{"formula": "MgZn2S3", "sg": "Cmc21", "xc": "r2SCAN+rVV10", "remark": "no self-trapped carrier was found", "EST(h⁺) [eV]": 0.00}
{"formula": "Be2Si2As3P", "sg": "C2", "xc": "r2SCAN", "remark": "no self-trapped carrier was found", "EST(h⁺) [eV]": 0.00}
{"formula": "SrAlSiN3", "sg": "P21", "xc": "r2SCAN+rVV10", "remark": "no self-trapped carrier was found", "EST(h⁺) [eV]": 0.00}
{"formula": "wurtzite-derived Zn2PN3", "xc": "r2SCAN+rVV10", "remark": "no self-trapped carrier was found", "EST(h⁺) [eV]": 0.00}
{"formula": "Sr2La2O5", "sg": "Cmcm", "xc": "r2SCAN+rVV10", "EST(h⁺) [eV]": 0.577, "depth of the in-gap state of the self-trapped hole [eV]": 1.69}
{"formula": "HgCd2S3", "sg": "Cc", "xc": "r2SCAN", "remark": "no self-trapped carrier was found", "EST(h⁺) [eV]": 0.00}
{"formula": "Ba5OS4", "sg": "R-3m", "xc": "r2SCAN", "EST(h⁺) [eV]": 0.44, "depth of the in-gap state of the self-trapped hole [eV]": 1.23}
{"formula": "KAgCO3", "sg": "Ibca", "xc": "r2SCAN+rVV10", "remark": "no self-trapped carrier was found", "EST(h⁺) [eV]": 0.00}
{"formula": "Cd8Te7S", "sg": "F-43m", "xc": "r2SCAN", "remark": "no self-trapped carrier was found", "EST(h⁺) [eV]": 0.00}
{"formula": "CsYSe4", "sg": "P4/nbm", "xc": "r2SCAN", "remark": "no self-trapped carrier was found", "EST(h⁺) [eV]": 0.00}
{"formula": "Mg4HgS5", "sg": "I-4", "xc": "r2SCAN", "EST(h⁺) [eV]": 0.35, "depth of the in-gap state of the self-trapped hole [eV]": 1.42}
{"formula": "Sc3InS6", "sg": "R3", "xc": "r2SCAN", "remark": "no self-trapped carrier was found", "EST(h⁺) [eV]": 0.00}
{"formula": "MgCd2Se2S", "sg": "Cmc21", "xc": "r2SCAN+rVV10", "remark": "no self-trapped carrier was found", "EST(h⁺) [eV]": 0.00}
{"formula": "BiGeTe3", "sg": "P-31m", "xc": "r2SCAN+rVV10", "remark": "no self-trapped carrier was found", "EST(h⁺) [eV]": 0.00}
{"formula": "La(CN2)F", "sg": "Cmcm", "xc": "r2SCAN+rVV10", "remark": "no self-trapped carrier was found", "EST(h⁺) [eV]": 0.00}
{"formula": "In2GeTe", "sg": "I-42d", "xc": "r2SCAN+rVV10", "remark": "no self-trapped carrier was found", "EST(h⁺) [eV]": 0.00}
{"formula": "Zn2GeSiP4", "sg": "I-4", "xc": "r2SCAN", "remark": "no self-trapped carrier was found", "EST(h⁺) [eV]": 0.00}
{"formula": "PbC2O4", "sg": "C2/c", "xc": "r2SCAN+rVV10", "EST(h⁺) [eV]": 0.668, "depth of the in-gap state of the self-trapped hole [eV]": 2.32}
{"formula": "Cd4TeSe3", "sg": "I-42m", "xc": "r2SCAN", "remark": "no self-trapped carrier was found", "EST(h⁺) [eV]": 0.00}
{"formula": "K2Cu2ThS4", "sg": "C2/m", "xc": "r2SCAN", "remark": "no self-trapped carrier was found", "EST(h⁺) [eV]": 0.00}
{"formula": "AlSiCN", "sg": "Pmc21", "xc": "r2SCAN", "remark": "no self-trapped carrier was found", "EST(h⁺) [eV]": 0.00}
{"formula": "Cu2ZnSiTe2Se2", "sg": "C2", "xc": "r2SCAN", "remark": "no self-trapped carrier was found", "EST(h⁺) [eV]": 0.00}
{"formula": "luzonite-type InGa3P4", "sg": "P-43m", "xc": "r2SCAN", "remark": "no self-trapped carrier was found", "EST(h⁺) [eV]": 0.00}
{"formula": "Ba2Sc2O5", "sg": "Ima2", "xc": "r2SCAN", "EST(h⁺) [eV]": 0.40, "depth of the in-gap state of the self-trapped hole [eV]": 1.26, "depth of the self-trapped hole level on O [eV]": 1.26}
{"formula": "MgZn7Se8", "sg": "F-43m", "xc": "r2SCAN", "remark": "no self-trapped carrier was found", "EST(h⁺) [eV]": 0.00}
{"formula": "Ba3OTe2", "sg": "P4/nmm", "xc": "r2SCAN+rVV10", "remark": "no self-trapped carrier was found", "EST(h⁺) [eV]": 0.00}
{"formula": "Ga3SiCN3", "sg": "Pm", "xc": "r2SCAN", "remark": "no self-trapped carrier was found", "EST(h⁺) [eV]": 0.00}
{"formula": "RbErTe4", "sg": "P4/nbm", "xc": "r2SCAN", "remark": "no self-trapped carrier was found", "EST(h⁺) [eV]": 0.00}
{"formula": "chalcopyrite CuGaTe2", "xc": "r2SCAN+rVV10", "remark": "no self-trapped carrier was found", "EST(h⁺) [eV]": 0.00}
{"formula": "BaSrLaBiO6", "sg": "Pc", "xc": "r2SCAN", "EST(h⁺) [eV]": 0.595, "depth of the in-gap state of the self-trapped hole [eV]": 1.72}
{"formula": "Mg2PN3", "sg": "Cmc21", "xc": "r2SCAN+rVV10", "remark": "no self-trapped carrier was found", "EST(h⁺) [eV]": 0.00}
{"formula": "RbNd2AgS4", "sg": "Cmcm", "xc": "r2SCAN+rVV10", "remark": "no self-trapped carrier was found", "EST(h⁺) [eV]": 0.00}